Calculated properties

[r²SCAN+rVV10] K2US4 in I4/mmm: magnetization M = 0.0 μB/atom
[DFT-PBE] La3URu4 in I-43m: magnetization M = 0.0 μB/atom
[DFT-PBE] BaSnS3 in Pnma: magnetization M = 0.0 μB/atom
[DFT (r2SCAN)] alpha-NaNH2 in Fddd: magnetization M = 0.0 μB/atom
[r²SCAN+rVV10] Tl2SiTe3 in P-1: magnetization M = 0.0 μB/atom
[DFT (r2SCAN)] Rb2Li14Pb3O14 in Immm: magnetization M = 0.0 μB/atom
[r²SCAN+U+rVV10] VOBr2 in Imm2 (remark: the magnetic order is undecided): magnetization M = 0.2 μB/atom
[DFT-PBE] TmYb2NbO6 in P2_1/c (remark: 4f moments left out): magnetization M = 0.0 μB/atom
[DFT-PBE] Ca2CdAs2 in Cmc21: magnetization M = 0.0 μB/atom
[DFT (r2SCAN)] Ba2ZnGe3 in P6/mmm: magnetization M = 0.0 μB/atom
[DFT (r2SCAN)] Ca2FeF6 in P-3m1: magnetization M = 0.0 μB/atom
[r²SCAN+U] Ni2PdF6 in P4_2/mnm: magnetization M = 0.0 μB/atom
[DFT-PBE] ZrSnF6 in Fm-3m: magnetization M = 0.0 μB/atom
[DFT (r2SCAN)] SbO2 in Pna2_1: magnetization M = 0.0 μB/atom
[DFT (r2SCAN)] Sc2CoBe2 in Immm: magnetization M = 0.0 μB/atom
[r²SCAN+D4] PtTeCl in P2_1/c: magnetization M = 0.0 μB/atom